Calculated properties

When AgIn3 [P-6m2] is calculated with PBEsol, the near-Fermi-level density of states (DOS, window half-width ≈ 0.2 eV) is 0.429 states/eV per atom and the average Fermi velocity is 10.37 10⁵ m/s.